Calculated properties

Within GGA-PBEsol, SiPtO4 [P2/m] is found to have a mean distance from the Si site to its 6 nearest neighbours of 1.810 Å.
Sc4SiO8 [C2/m] was studied in r²SCAN, where its mean distance from the Si site to its 6 nearest neighbours equals 1.856 Å.
Within r²SCAN, Sn3SiO8 [C2/m] is found to have a mean distance from the Si site to its 6 nearest neighbours of 1.828 Å.